DFT results

gallium(III) phosphide (space group F-43m, No. 216), (111) intrinsic stacking fault, under 3% tensile strain along the plane's normal, counting the work against that constant stress | LDA on r²SCAN geometries (remark: not checked against measurements) | planar fault energy: 27.9 mJ/m²
silicon carbide (space group P63mc, No. 186), (0001) 1SSF(4,2), 6H polytype, Zhdanov numbers counted towards the Si face | PBEsol on r²SCAN geometries | planar fault energy: 3.0 mJ/m²